DFT results

r2SCAN+rVV10 gives Ag2 Bi4 Te7 (P21/m, monoclinic) (NM calculation) a formation energy from the elements of -0.22 eV per atom.